Task: estimate the r²SCAN ΔSCF on r²SCAN+rVV10 geometries result for an In atom (in C2H6In; bonded to 2 C, and to 3 Ru of the surface) of the adsorbed product of the step InMe3 → InMe2* + Me* on pristine Ru(0001) (coverage 0.99 per nm²) (remark: its lab check passed, but had no case like this; its calibration, in a metal, may not carry over; the product may have lower forms).
Answer: core-level In 3d5/2 binding energy (from the Fermi level, calibrated to one measured line) 443.42 eV

Task: estimate the HSE06 ΔSCF on r²SCAN+rVV10 geometries result for a surface In atom (bonded to 4 O, and to O of the adsorbate; 1.1 Å below the adsorbate-free surface's top heavy atom) beside reacted acetic acid (split into C2H3O2 (on In and Zn) and H (on O)) on clean amorphous InGaZnO<sub>4</sub> (coverage 0.86 per nm²) (remark: its lab check passed, but had no case like this; one small patch, and a learned potential made the glass; its calibration, in a metal, may not carry over; other products may be lower).
Answer: core-level In 3d5/2 binding energy (from the vacuum level of the adsorbate-free surface, calibrated to one measured line) 450.96 eV

Q: What does r²SCAN ΔSCF on r²SCAN+rVV10 geometries give for a surface In atom (bonded to 5 O, and to O of the adsorbate; 1.3 Å below the adsorbate-free surface's top heavy atom; one of 2 alike) beside reacted MoO2Cl2 (split into ClMoO2 (on In and O) and Cl (on In)) on bare (111) slab of bixbyite-phase In<sub>2</sub>O<sub>3</sub> (coverage 0.56 per nm²) (remark: its lab check passed, but had no case like this; its calibration, in a metal, may not carry over; other products may be lower)?
A: The core-level In 3d5/2 binding energy (from the vacuum level of the adsorbate-free surface, calibrated to one measured line) is 449.48 eV.

Q: What does HSE06 ΔSCF on r²SCAN+rVV10 geometries give for an In atom (in Cl3HHfInO2; bonded to 2 O, and to 2 O of the surface) of the adsorbed product of the step In-O-H* + HfCl4 → In-O-HfCl3* + HCl (earlier: InMe3 binds at O-H and loses Me as CH4, then H2O replaces the grafted group's Me with OH, releasing CH4 (twice)) on α-cristobalite SiO2(101) with 4.9 single silanols per nm² (coverage 0.61 per nm²) (remark: its lab check passed, but had no case like this; its calibration, in a metal, may not carry over; the product may have lower forms)?
A: The core-level In 3d5/2 binding energy (from the vacuum level of the adsorbate-free surface, calibrated to one measured line) is 451.54 eV.

Task: estimate the PBEsol ΔSCF on r²SCAN+rVV10 geometries result for an In atom (bonded to 3 Cl, and to N of the surface) of intact adsorbed InCl3 on (0001) face of beta-Si<sub>3</sub>N<sub>4</sub> bearing 6.0 NH<sub>2</sub> and 6.0 NH species per square nanometre (coverage 0.67 per nm²) (remark: its lab check passed, but had no case like this; its calibration, in a metal, may not carry over).
Answer: core-level In 3d5/2 binding energy (from the vacuum level of the adsorbate-free surface, calibrated to one measured line) 449.59 eV

Q: What does HSE06 ΔSCF on r²SCAN+rVV10 geometries give for a surface In atom (bonded to 3 P, and to Cl of the adsorbate; 0.3 Å below the adsorbate-free surface's top heavy atom) beside the adsorbed product of the step HfCl4 → HfCl3* + Cl* on bare (110) face of InP (coverage 0.68 per nm²) (remark: its lab check passed, but had no case like this; its calibration, in a metal, may not carry over; the product may have lower forms)?
A: The core-level In 3d5/2 binding energy (from the vacuum level of the adsorbate-free surface, calibrated to one measured line) is 449.26 eV.